Computed values

- Al(N(CH3)3)* on Al/Co-terminated CoAl(110): r²SCAN+rVV10//rev-vdW-DF2 (remark: the same calculation in rev-vdW-DF2 missed its lab check; the slab's lower magnetic state isn't used) formation energy (reference phases: Al(s), CH4(g), NH3(g), H2(g)) 0.67 eV
- atomic O adsorbed on hydroxylated MgO(111), with 13.1 bridging OH per nm², coverage 1.09 per nm², reacted: O2H (with OH from the surface, on Mg): HSE06-D3//r²SCAN+rVV10 (remark: not checked against measurements; other products may be lower) reactive chemisorption energy, gas-phase reference (negative = exothermic) -1.83 eV
- a-InGaZnO4, Ga atom (bonded to 4 O; 3.72 Å from the defect) at an O vacancy holding two H (charge +2; as one H on metal and a hydroxyl; the missing O was bonded to 2 In and 1 Ga; nearest metals Ga at 1.8 Å, In at 2.1 Å, In at 3.0 Å, Ga at 3.7 Å and Ga at 3.7 Å): r2SCAN (remark: not checked against measurements; a learned potential made the glass; without the cell's charged background, about 0.2 eV higher per unit of positive charge; with the core hole its sign may differ) Ga 1s BE shift (initial state only) vs. mean Ga BE of the defect-free film -0.44 eV, change in the atom's initial-state Ga 1s binding energy on introducing the defect 0.01 eV
- reaction Ru(cymene)(chd)* + O* → Ru(cyclo[CH2CHCHCHCHCH])(cymene)* + OH* on Ru(0001), chd: 1,3-cyclohexadiene, cymene: p-cymene: harmonic transition-state theory on RPBE//rev-vdW-DF2 200 °C forward rate constant per site at unit coverages, log10(k/s⁻¹) 1.5, 300 °C forward rate constant per site at unit coverages, log10(k/s⁻¹) 3.5, 400 °C forward rate constant per site at unit coverages, log10(k/s⁻¹) 4.9, log10 of the reverse rate constant in s⁻¹ at 300 °C, per site at unit coverages -2.3
- Mo(NH2)Cl5* rearrangement to Mo(HCl)(NH)Cl4* over Mo/N-terminated β-Mo2N(001): optB88-vdW//rev-vdW-DF2 (remark: the same calculation in rev-vdW-DF2 missed its lab check; only an estimate, as no saddle converged; further bonds break past the saddle) reaction barrier measured from the adsorbed reactant 1.27 eV
- decomposition of HCOOH* to COOH* + H* over Mo(110) in the presence of coadsorbed cyclopentadienyl (Cp) at 2.3 nm⁻², supercell area of 1.75 nm²: r²SCAN+rVV10//rev-vdW-DF2 (remark: the same calculation in rev-vdW-DF2 missed its lab check on clean surfaces' barriers; the clean surface's cell may differ in width) E_TS(covered) − E_TS(clean), both relative to the gas phase -0.03 eV
- a-Al2O3 (7.2 OH/nm²), reaction [C2H5O]* + MoF6 → F* + [C2H5O]MoF5 at a full inhibitor layer of ethanol (bound by EtOH + OH* → C2H5O* + H2O; 5.4 per nm²), less one molecule per cell,, 10 Pa gas pressure, 1.11 nm² cell: transition-state theory on HSE06-D3(BJ)//r²SCAN+rVV10 (remark: not checked against measurements; from a constrained structure, not a true saddle; one patch of a glass that a learned potential made; the slab has a lower form; with estimated vibrations) log10(r_net / s⁻¹) per site at 250 °C, competing reactions neglected 0.3, log10(r_net / s⁻¹) per site at 400 °C, competing reactions neglected 0.0, log10(r_net / s⁻¹) per site at 550 °C, competing reactions neglected -0.2
- adsorbate-free Co(0001) surface, ordered monolayer of the thiol C11H24OS (R-SH → RS* + ½ H2, R = 11-hydroxyundecyl): optB88-vdW on rev-vdW-DF2 geometries (remark: this kind of calculation missed its lab check) most stable coverage by energy per molecule (among 3.81, 4.76 and 5.44) 5.44 molecules/nm²
- vacancy-compensated Zn-substituted B1-Al0.67Sc0.33N (dopant cation fraction 18.8%, 6.25% of N sites empty), zero pressure, one Al23Sc16Zn9N45 SQS: LDA (remark: not checked against measurements) cell parameter a 4.225 angstrom
- amorphous In-Ga-Zn-O (In:Ga:Zn = 2:1:2), O atom (bonded to 2 In, 1 Ga and 1 Zn; 3.31 Å from the defect) at an O vacancy holding one H (charge +1; as H on metal; the missing O was bonded to 2 In and 2 Zn; nearest metals In at 2.1 Å, In at 2.3 Å, Zn at 2.5 Å, Zn at 3.1 Å and In at 3.7 Å): HSE06 on r²SCAN geometries (remark: such values missed their lab check; a learned potential made the glass) electric quadrupole coupling constant C_Q of the O-17 nucleus -1.52 MHz
- [AlF6]³⁻ in aqueous solution, octahedral, spin multiplicity 1: B3LYP-D4/C-PCM with 12 explicit outer waters average Al–F bond length 1.837 angstrom, number of solute–outer water hydrogen bonds with the solute as donor 0.00, number of H-bonds accepted by the solute from the outer waters 11
- gas-phase reaction NbCl4(OiPr) → NbCl4 + OiPr: ωB97M(2)//PBE0-D3(BJ) (remark: not checked against measurements) enthalpy of bond dissociation at 298 K 344.2 kJ/mol
- polar orthorhombic ZrO2 with Ti substituting for 6.25% of the cations, (001) film, +2% biaxial strain, Zr30Ti2O64 SQS cell, homogeneous polarization switching with polar and spacer layers interchanged: r²SCAN+rVV10 (remark: not checked against measurements; the path passes a structure below both polar states; probably an upper bound) energy barrier to polarisation reversal, ΔE_b 6.7 meV per formula unit
- Hf2Zn [I4/mmm], r2SCAN structure: HSE06 ρλ along the a axis at constant λ 10.8 ×10⁻¹⁶ Ω m², product of bulk resistivity and electron mean free path for current along c, with constant mean free path 22.6 ×10⁻¹⁶ Ω m², ρ·λ (constant-MFP model, with ρ taken as 3/Tr σ) 13.1 ×10⁻¹⁶ Ω m²
- the reaction BHOH* → BH* + OH* on W(110): r²SCAN+rVV10//rev-vdW-DF2 (remark: the same calculation in rev-vdW-DF2 missed its lab check) reaction barrier measured from the adsorbed reactant 1.02 eV
- the reaction NH3* → NH2* + H* on Ir(111): optB88-vdW//rev-vdW-DF2 (remark: the same calculation in rev-vdW-DF2 missed its lab check) reaction barrier measured from the adsorbed reactant 1.33 eV, apparent activation energy relative to the gas-phase reactant 0.05 eV
- low quartz (SiO2), substitutional vanadium impurity at the silicon site, charge -1, spin 1, about C2 symmetry, nucleus: V with 4 O at 1.86 Å, part of the defect and with the most spin: PBEsol on HSE06 geometries atomic spin population (Voronoi partitioning) 1.769 electrons
- reaction CH3C(CH2)CH2* → tmm* + H* on Al-terminated RuAl(100), tmm: trimethylenemethane: optB88-vdW//rev-vdW-DF2 (remark: the same calculation in rev-vdW-DF2 missed its lab check) reaction barrier measured from the adsorbed reactant 0.99 eV
- amorphous In-Ga-Zn-O (In:Ga:Zn = 2:1:3), O atom (bonded to 1 In, 1 Ga and 2 Zn at 1.87 to 2.18 Å), undefected host, quenched structure no. 1: HSE06 on r²SCAN geometries (remark: such values missed their lab check; a learned potential made the glass) electric quadrupole coupling constant C_Q of the O-17 nucleus 2.10 MHz
- amorphous In-Ga-Zn-O (In:Ga:Zn = 1:1:4), O atom (neighbours Ga at 1.83 Å (which has 3 O), Zn at 1.99 Å (5 O), Zn at 2.07 Å (4 O), Zn at 2.14 Å (5 O); 2.78 Å from the defect) at interstitial H (charge -1; as H on metal; nearest metals Ga at 1.6 Å, Zn at 2.6 Å, Zn at 2.9 Å, Zn at 3.0 Å and Zn at 3.0 Å): LAK on r²SCAN geometries (remark: such values missed their lab check; a learned potential made the glass; usually not the lowest form at this charge) electric quadrupole coupling constant C_Q of the O-17 nucleus -3.64 MHz, η (EFG) 0.60
- Sr on the Al site at the 180° domain boundary on the (11-20) plane in wurtzite AlN, armchair IDB, charge state q = -1, defect coverage of 1 per 107 Å² of domain wall: r²SCAN+rVV10 smallest Sr bond length, most stable domain-wall configuration 2.30 angstrom, Q_B(Sr), lowest-energy site at the wall 1.39 e, shortest bond length of Sr in the energetically favoured domain 2.30 angstrom, Q_B(Sr), lower-energy domain 1.39 e
- polar orthorhombic ZrO2 (space group 29) with cation-site Mg at 3.12% and compensating O vacancies on 1.56% of the O sublattice, film orientation (111), -3% biaxial strain, Zr31MgO63 simulation cell, one quasi-random structure: r²SCAN+rVV10 volume per cation 32.80 Å^3, average polar anion displacement relative to the fluorite structure 0.291 angstrom, average in-plane stress (positive = tensile, negative = compressive) -11.9 GPa
- amorphous In-Ga-Zn-O (In:Ga:Zn = 4:1:1), In atom (bonded to 6 O; 2.73 Å from the defect) at interstitial H (charge -1; as a hydroxyl; nearest metals Ga at 2.5 Å, Zn at 2.7 Å, In at 2.7 Å, Zn at 3.1 Å and In at 3.2 Å): r2SCAN (remark: not checked against measurements; a learned potential made the glass; it may ionize in a larger cell; metals trap two of the electrons, and in HSE06 such forms are almost never as stable as charge +1; without the cell's charged background, about 0.2 eV higher per unit of positive charge; with the core hole its sign may differ) In 1s BE shift (initial state only) vs. mean In BE of the defect-free film -0.37 eV, change in the atom's initial-state In 1s binding energy on introducing the defect 0.03 eV
- Al in place of one Rh atom 2.3 Å below the Al/Rh-terminated RhAl(110) surface: RPBE on rescaled rev-vdW-DF2 geometries (remark: the same calculation in rev-vdW-DF2 missed its lab check on pure metals; reference state: run without spin, though it may be magnetic) E_seg (vs. equivalent site 4.3 Å deep, negative when this site is preferred) -0.70 eV
- clean β-Si3N4(0001) slab, surface N atom (bonded to 2 Si, and to Zn of the adsorbate; 0.2 Å below the adsorbate-free surface's top heavy atom; N-Si 1.69 to 1.73 Å, N-adsorbate Zn 1.95 Å) beside reacted ZnEt2 (split into C2H5Zn (on N and Si) and C2H5 (on Si)), surface coverage 0.67 nm⁻²: PBEsol ΔSCF on r²SCAN+rVV10 geometries (remark: its lab check passed, but had no case like this; the surface is metastable, as it has a lower form; other products may be lower) nitrogen 1s ionisation energy referred to the adsorbate-free surface's vacuum level after calibration against a single measured line 402.36 eV, N 1s chemical shift referenced to the substrate's own N 1s line -0.45 eV
- Ga-substituted wurtzite Al0.67Sc0.33N (8.33% cation-site substitution), (0001) layer biaxially strained by -3%, one quasi-random Al28Sc16Ga4N48 structure, one polar domain: LDA (remark: not checked against measurements) stiffness matrix element C11 328 GPa, stiffness matrix element C12 174 GPa, stiffness matrix element C13 146 GPa, stiffness matrix element C33 282 GPa, stiffness matrix element C44 73 GPa
- Yb-doped layered hexagonal AlN (25% of cation sites, layers held flat), zero pressure, one Al36Yb12N48 SQS: r²SCAN+rVV10 (remark: not checked against measurements) total energy difference with respect to the wurtzite phase 203.9 meV per formula unit
- oxygen-transfer redox reaction Ru(C6H6)(g) + N2O(g) → RuO(C6H6)(g) + N2(g): ωB97X-D3(BJ) N–O bond length (reacting bond, second reactant) 1.18 angstrom, Mayer bond index for the N-O bond that reacts in the second reactant 1.74, Hirshfeld atomic charge of N at the reaction center in reactant 2 0.22 e
- I in place of one Pd atom 1.9 Å below the Pd(100) surface: BEEF-vdW on rescaled rev-vdW-DF2 geometries (remark: the same calculation in rev-vdW-DF2 missed its lab check on pure metals) substitutional formation energy E_f (μ_I from gaseous HI minus 1/2 H2, μ_Pd from bulk solid Pd) 0.11 eV, E_seg (vs. equivalent site 3.9 Å deep, negative when this site is preferred) -0.09 eV
- aqueous cleavage of the Si-O bond of Si(OSi(OH)3)(OH)2-OSi(OH)3 (a cluster model of SiO2) by water, neat H₂O, 3 added explicit H₂O, associative route other than the lowest-lying one located: r²SCAN-D4/SMD//B3LYP-D4 (remark: this method missed its lab check) ΔG‡ at 25 °C (maximum rise in G from the reactants or any prior minimum) 79.5 kJ/mol
- Si [Fd-3m, no. 227], W interstitial at the 90° Shockley partial dislocation, Burgers vector 1/6⟨112⟩, line along ⟨110⟩, glide plane (111), core structure: glide set, with the double-period reconstruction, one defect per 15.4 Å of line: r2SCAN (remark: this method missed its lab check) defect–dislocation interaction energy, attraction counted as positive, Fermi energy 0.07 eV above the valence band edge 0.47 eV, defect–dislocation interaction energy, attraction counted as positive, Fermi energy 0.59 eV above the valence band edge 0.48 eV
- amorphous In-Ga-Zn oxide (In:Ga:Zn = 5:1:6), H atom (of a hydroxyl; nearest O at 0.999 and 1.54 Å; its O has Zn at 2.05 Å (which has 4 O), Zn at 2.06 Å (5 O), In at 2.18 Å (6 O)) at interstitial H (charge -1; as a hydroxyl; nearest metals Zn at 2.4 Å, Zn at 2.5 Å, Zn at 2.5 Å, Ga at 2.7 Å and In at 2.8 Å): LAK on r²SCAN geometries (remark: such values missed their lab check, which had only other elements; a learned potential made the glass; it may ionize in a larger cell; metals trap two of the electrons, and in HSE06 such forms are almost never as stable as charge +1; includes a lasting rearrangement of the glass) C_Q(²H) 0.188 MHz, η (EFG) 0.06